formula  symmetry  case  method  remark  result
orthorhombic (Pca2_1) HfO2(001) ferroelectric capacitor with Ti-terminated TiN(111) electrodes at zero bias  -  8 cation planes thick, rock-salt TiN strained to fit the film, abrupt single-domain model, polarization counted from cubic fluorite, with 1/2 F added for each outermost cation at its top interface  RPBE on r2SCAN+rVV10 geometries  not checked against measurements; such voltages were far off in lab checks, mostly with the wrong sign  built-in voltage (Φ_Bn,top − Φ_Bn,bottom)/q at D = 0 -0.10 V
SiCl4* on CsCl-structured RuSi(110), Ru/Si-terminated, precovered with 6.2 Cl nm⁻²  -  supercell area of 0.97 nm²  r2SCAN+rVV10//rev-vdW-DF2  the same calculation in rev-vdW-DF2 missed its lab check on clean surfaces  E_ads (negative if bound) -0.38 eV; E_ads − E_ads(clean surface), positive if weaker 0.15 eV
amorphous multicomponent oxide with In, Ga and Zn cations in a mole ratio of 1:2:1  -  O atom (bonded to 1 In, 1 Ga and 1 Zn; to 1 In, 2 Ga and 1 Zn without the defect; 3.26 Å from the defect) at an O vacancy holding one H (charge -1; as H on metal; the missing O was bonded to 1 In, 1 Ga and 1 Zn; nearest metals Zn at 1.7 Å, Ga at 1.9 Å, In at 2.6 Å, Ga at 3.0 Å and Ga at 3.4 Å)  HSE06 on r2SCAN geometries  such values missed their lab check; a learned potential made the glass; it may ionize in a larger cell; metals trap two of the electrons, and in HSE06 such forms are almost never as stable as charge +1  ¹⁷O quadrupolar coupling constant C_Q 5.15 MHz
missing oxygen atom with 2 added fluorine atoms near the interface of o-Hf0.5Zr0.5O2(100) on a-SiO2  -  in the amorphous SiO2, 1.9 Å away from interface 1  HISS  one site in one model; shallow levels aren't counted  stable charge across the gap of orthorhombic Hf0.5Zr0.5O2 0.00 e
antiferroelectric PbZrO3  -  Co dopant on a Pb site, 4-fold oxygen-coordinated 4g site, mean bond distance 2.50 Å  r2SCAN with HSE06 band edges  the carriers may be the host's own; a charge may not be stable; this method missed its lab check  highest thermodynamically stable charge state 4 e
unpassivated (10-10) face of wurtzite ZnO  -  ordered monolayer of the carboxylic acid C3H6O2 (R-COOH → RCOO* + H*, R = ethyl, H* on a surface anion), surface density 3.98 molecules per nm², 2 in each cell  r2SCAN+rVV10 on rev-vdW-DF2 geometries  this kind of calculation missed its lab check; such changes were mostly too negative  coating-induced vacuum level shift without band bending -0.58 eV
the reaction HI* → H* + I* on Si-terminated tetragonal MoSi2(112) precovered with 6.5 I per nm²  -  1.24 nm² cell  rev-vdW-DF2  this method missed its lab check on clean surfaces' barriers; the surface itself rearranges; the layer rearranges into a lower form than its reference; the layer rearranges into a higher form than its reference, and a lower one may exist; the layer has a lower arrangement that the search missed  reverse activation barrier from the separately adsorbed products 0.81 eV
atomic N on the Si-terminated C49-TiSi2(021) surface  -  axes a < c < b, 1.2 N atoms/nm², most stable site  rev-vdW-DF2  the real surface would probably be partly covered by its own adatoms  lowest of three vibrational eigenfrequencies with only the N atom free to move 306 cm^-1; ν_mid(N) (middle of 3 modes, fixed host) 365 cm^-1; highest of the three vibrational frequencies of N (host atoms fixed) 782 cm^-1
amorphous multicomponent oxide with In, Ga and Zn cations in a mole ratio of 1:3:2  -  O atom (neighbours Zn at 1.83 Å (which has 4 O), Ga at 1.83 Å (4 O), Zn at 1.92 Å (4 O); 2.37 Å from the defect) at an O vacancy with one H 2.6 Å away (charge -1; as H on metal; the missing O was bonded to 1 Ga and 3 Zn; the metals nearest to the vacant site are Ga at 1.5 Å, Zn at 1.7 Å, Zn at 1.8 Å, Zn at 3.0 Å and Ga at 3.3 Å)  HSE06 on r2SCAN geometries  such values missed their lab check; a learned potential made the glass; metals trap two of the electrons, and in HSE06 such forms are almost never as stable as charge +1  ¹⁷O quadrupolar coupling constant C_Q 5.82 MHz; asymmetry parameter η of the electric field gradient tensor 0.53
O_i near the SiO2/4H-SiC(11-20) interface  -  1.7 Å into the 4H-SiC from interface 2, bonded to 3 Si at charge +2, bonded to 1 C + 1 Si at charge -2  r2SCAN  one site in one model; includes a wider rearrangement of the stack; the defect moves or rebonds away from this site; not converged with the cell's size; the same calculation in HSE06 missed its lab check  effective electron correlation energy, U_eff, of the defect in charge state +1 -1.00 eV
oxidative addition reaction MoBr4 + H2O → MoH(OH)Br4 in the gas phase  -  -  PW6B95-D3(BJ)//ωB97X-D3(BJ)  the same calculation in ωB97M-V missed its lab check on transition metals' reaction enthalpies; a species has a lower, rearranged form; the path may end in a higher isomer of the product  Δ_rH(298 K) 109.9 kJ mol⁻¹
OH/H-terminated GaAs(110) (one OH on each surface Ga, one H on each surface As)  -  band of the O-H stretch of OH bonded to Ga (2 modes per cell) at the reacting site after the step O-H* + MoO2Cl2 → O-MoO2Cl* + HCl, 1.4 nm² surface cell  r2SCAN+rVV10  the product may have lower forms  intensity-weighted harmonic frequency ΣI_iω_i/ΣI_i 3783 cm^-1; ν_anh (Morse estimate) 3597 cm^-1; harmonic frequency with H replaced by D 2754 cm^-1
Si(111)(2×2) + 5.2 Cl/nm², adsorbed on the bare adatom–rest-atom surface  -  reaction Cl(g) → Cl(surface), 1.53 nm² supercell  r2SCAN+rVV10  this method missed its lab check on metals; a rebuilt layer, which a real surface needn't reach  integral reaction energy at this coverage, averaged from zero coverage -4.06 eV
amorphous GaZnO_x (Ga/Zn = 1/2)  -  O atom (bonded to 2 Ga and 2 Zn; 3.27 Å from the defect) at an O vacancy (charge 0; the missing O was bonded to 2 Ga and 1 Zn; nearest metals Zn at 1.5 Å, Ga at 1.9 Å, Ga at 2.4 Å, Zn at 3.2 Å and Zn at 3.4 Å)  r2SCAN  not checked against measurements; a learned potential made the glass; with the core hole its sign may differ  initial-state O 1s binding energy relative to the average for oxygen in the defect-free film -0.32 eV; O 1s binding energy shift without final-state effects, relative to the same atom in the absence of the defect -0.23 eV
amorphous multicomponent oxide with In, Ga and Zn cations in a mole ratio of 2:1:3  -  Zn atom (bonded to 4 O; 2.49 Å from the defect) at an O vacancy (charge 0; the missing O was bonded to 1 In and 2 Zn; nearest metals Zn at 1.2 Å, In at 1.8 Å, Zn at 2.5 Å, Zn at 3.3 Å and Zn at 3.3 Å)  HSE06 on r2SCAN geometries  such values missed their lab check; a learned potential made the glass; the sign means little, as η is near 1  C_Q(⁶⁷Zn) 26.1 MHz
the aqueous cleavage of the Si-Si bond of SiH(OH)2-SiH3 (a cluster model of silicon) by F⁻ with NH4⁺  -  3 further explicit waters, etchant at 1 mol/L, its parts already together, an alternative to the lowest path found, associative path  LC-ωPBE-D3(BJ)/SMD//B3LYP-D4  this method missed its lab check  ΔG‡ at 25 °C (maximum rise in G from the reactants or any prior minimum) 75.0 kJ mol⁻¹
Si dangling bond (backed by three Si) with added NH2 near the interface of nitrided SiO2 on Si(001)  -  in the silicon, 1.4 Å away from interface 1  r2SCAN  one site in one model; the site was built around H, so may be tight; a lower structure may be missing; its depth differs with its charge; not checked against measurements  E_pass with N2 and H2 molecules, E_F at midgap of Si, negative means exothermic -2.25 eV; defect passivation energy with NH3 as the reactant and 1/2 H2 as the byproduct (Fermi energy at the center of the silicon bandgap, negative if exothermic) -1.26 eV
β-Ga2O3  -  Co dopant on a Ga site, defect charge 0, Ga site with CN = 6, host d(Ga–O) = 1.94–2.07 Å  r2SCAN  such values missed their lab check; the ground state's spin is unsure  initial-state O 1s core-level binding energy shift relative to pristine bulk for an atom 1.9 Å from the defect center (3rd highest value among 3 inequivalent site types at that distance) 0.02 eV; initial-state O 1s core-level binding-energy shift relative to the perfect crystal, averaged over 2 atoms 1.9 Å from the defect center (2nd highest value among 3 site types at that distance) 0.13 eV; O 1s binding energy shift from the defect-free crystal in the initial-state approximation, for one atom 1.9 Å from the defect centre (highest value of 3 site types at this distance) 0.25 eV; initial-state chemical shift of the O 1s binding energy with respect to the defect-free host, averaged over 2 atoms located 2.0 Å from the center of the defect 0.24 eV; initial-state ΔBE(O 1s) vs. defect-free crystal (single atom at r = 3.5 Å from defect center) -0.06 eV
Mo(CO)6 adsorbed on amorphous HfO2 (F: 6.7 nm⁻²)  -  molecular adsorption, coverage 0.84 nm⁻²  RPA+rSE@PBEsol//r2SCAN+rVV10  not checked against measurements; one small patch, and a learned potential made the glass; the surface is metastable, as it has a lower form  adsorption energy E_ads (negative = exothermic) -0.93 eV
excess fluorine atom in a-Ta2N  -  most stable position in a single cell, tantalum neighbors at 2.07, 2.09 and 2.51 Å  r2SCAN  a most stable site has a host atom moved to another place, and a lower one may have been missed; a learned potential made the glass  net Bader charge of the fluorine atom -0.79 e; approximate partial molar volume of fluorine (per atom) 10.4 Å3; largest displacement of any host atom (here Ta) 3.06 Å
O-transfer channel of the gas-phase Pt(PF3)3 + N2O reaction leading to PtO(PF3)3 + N2  -  -  r2SCAN-D4//ωB97X-D3(BJ)  the same calculation in ωB97M-V missed its lab check on transition metals' reaction enthalpies; a species has a lower, rearranged form; strong spin-orbit coupling is left out; a species is a high-lying triplet, not what would really form  Δ_rH(298 K) 78.4 kJ mol⁻¹
a 4-atom Re cluster on α-cristobalite SiO2(101) with 4.9 F per nm²  -  lowest heaped or upright form  r2SCAN+rVV10  -  shortest intracluster Re–Re distance 2.24 Å; shortest distance to a surface O atom 2.23 Å; q_B(cluster) 0.15 e; net Hirshfeld spin moment of the cluster 1.9 μ_B; adhesion energy relative to the free cluster frozen in its supported geometry (positive = bound) 0.92 eV
Al3 Nb1  I4/mmm, tetragonal  solute Bi atoms, chemical-potential range limited by precipitation of the pure elements or by vacancies forming spontaneously, without other compounds as competing phases  PBEsol on r2SCAN geometries  the same calculation in r2SCAN missed its lab check  equilibrium activation energy Q for diffusion via Al vacancies in the Nb-rich limit, measured from its lowest-energy site 1.94 eV; equilibrium activation energy Q for diffusion via Al vacancies in the Al-rich limit, measured from its lowest-energy site 2.50 eV
bare Ni(110) surface  -  recoil ejection of Ni from the surface, topmost Ni atom kicked along the outward surface normal, bonded by 7 Ni-Ni bonds, 0.68 nm² supercell, T = 0 K  r2SCAN+rVV10 on r2SCAN geometries  the same calculation in r2SCAN missed its lab check on differences between elements' cohesive energies  neutral Ni removal energy at frozen geometry 5.42 eV